{"compound": "Zr at the Σ3 (111)[1-10] symmetric tilt grain boundary in fcc Cu", "system": "most stable site, one solute atom per 0.66 nm²", "method": "r²SCAN", "closest Zr-Cu separation at the solute atom [Å]": 2.62, "q_Bader of the Zr solute [e]": 1.51, "Voronoi volume of the Zr solute [Å³]": 12.9}
{"compound": "Zr at the coincidence interface of Cu(111) with bcc Ta(110)", "system": "most stable site, one solute atom per 0.78 nm², matched at 14:10 surface cells, rotated by 10.2°, Ta strained by 3.1% and -2.7%", "method": "r²SCAN", "remark": "an idealized interface, with no sites tried inside the Ta", "closest Zr-Cu separation at the solute atom [Å]": 2.60, "q_Bader of the Zr solute [e]": 1.51, "Voronoi volume of the Zr solute [Å³]": 13.4}